Computed values

baddeleyite (zirconium dioxide), point defect $\mathrm{Pd_{Zr}}$, charge -1, spin 1/2, about C1 symmetry, nucleus: O with 3 Zr at 2.15 to 2.36 Å and 1 Pd at 2.19 Å, 2.19 Å from the atom with the most spin by HSE06 hybrid DFT -> smallest-magnitude principal value of the ¹⁷O hyperfine tensor -9.60 MHz, ¹⁷O HFC principal value A$_{ii}$ (second largest in magnitude) -9.72 MHz, largest-magnitude principal value of the ¹⁷O hyperfine tensor -17.8 MHz, A$_{iso}$^core(¹⁷O) 1.59 MHz
zircon-type hafnium orthosilicate, $\mathrm{Ti_{Hf}}$–$\mathrm{V_{O}}$, charge -1, spin 1/2, about Cs symmetry, nucleus: O with 1 Si at 1.64 Å, 1 Hf at 2.09 Å and 1 Ti at 2.21 Å, 2.21 Å from the atom with the most spin by HSE06 hybrid DFT -> smallest-magnitude principal value of the ¹⁷O hyperfine tensor 1.31 MHz, ¹⁷O HFC principal value A$_{ii}$ (second largest in magnitude) 2.80 MHz, largest-magnitude principal value of the ¹⁷O hyperfine tensor 4.21 MHz, A$_{iso}$^core(¹⁷O) -0.69 MHz
HfZrO4 (Pc), La on Zr's site next to Ta on Hf's site, polar orthorhombic phase, Hf and Zr in alternate (001) planes, charge -1, spin 1/2, about C1 symmetry, nucleus: O with 1 Ta at 2.14 Å, 2 Zr at 2.14 to 2.29 Å and 1 Hf at 2.20 Å, 2.14 Å from the atom with the most spin by HSE06 hybrid DFT -> smallest-magnitude principal value of the ¹⁷O hyperfine tensor 4.26 MHz, ¹⁷O HFC principal value A$_{ii}$ (second largest in magnitude) -4.92 MHz, largest-magnitude principal value of the ¹⁷O hyperfine tensor 5.40 MHz, A$_{iso}$^core(¹⁷O) 1.16 MHz
B1 magnesia, point defect $\mathrm{Fe_{Mg}}$, charge +1, spin 5/2, about Oh symmetry, nucleus: O with 1 Fe at 2.05 Å and 5 Mg at 2.12 to 2.18 Å, 2.05 Å from the atom with the most spin, mean of 6 alike by HSE06 hybrid DFT -> smallest-magnitude principal value of the ¹⁷O hyperfine tensor -7.49 MHz, ¹⁷O HFC principal value A$_{ii}$ (second largest in magnitude) -7.49 MHz, largest-magnitude principal value of the ¹⁷O hyperfine tensor -15.2 MHz, A$_{iso}$^core(¹⁷O) 3.10 MHz
α-quartz germania, $\mathrm{Y_{Ge}}$–$\mathrm{V_{O}}$, charge 0, spin 1/2, about C1 symmetry, nucleus: O with 2 Ge at 1.79 to 1.82 Å and 1 Y at 2.62 Å, part of the defect, 1.82 Å from the atom with the most spin by HSE06 hybrid DFT (remark: this charge is never the stable one) -> smallest-magnitude principal value of the ¹⁷O hyperfine tensor -35.4 MHz, ¹⁷O HFC principal value A$_{ii}$ (second largest in magnitude) -36.8 MHz, largest-magnitude principal value of the ¹⁷O hyperfine tensor -99.3 MHz, A$_{iso}$^core(¹⁷O) 16.9 MHz
alpha-Al2O3 (R-3c), La on Al's site next to Y on Al's site, charge +2, spin 1, about C1 symmetry, nucleus: O with 3 Al at 1.87 to 2.01 Å and 1 O at 2.11 Å, with the most spin by HSE06 hybrid DFT -> smallest-magnitude principal value of the ¹⁷O hyperfine tensor 18.8 MHz, ¹⁷O HFC principal value A$_{ii}$ (second largest in magnitude) 18.9 MHz, largest-magnitude principal value of the ¹⁷O hyperfine tensor -124 MHz, A$_{iso}$^core(¹⁷O) 40.3 MHz
α-quartz SiO2 (P3221), Ga on Si's site next to P on Si's site, charge +1, spin 1/2, about C1 symmetry, nucleus: O with 1 Si at 1.60 Å and 1 Ga at 1.75 Å, 2.92 Å from the atom with the most spin by HSE06 hybrid DFT (remark: HSE06, which gave the structure, may spread the hole too far) -> smallest-magnitude principal value of the ¹⁷O hyperfine tensor 9.73 MHz, ¹⁷O HFC principal value A$_{ii}$ (second largest in magnitude) 9.98 MHz, largest-magnitude principal value of the ¹⁷O hyperfine tensor -23.5 MHz, A$_{iso}$^core(¹⁷O) 9.22 MHz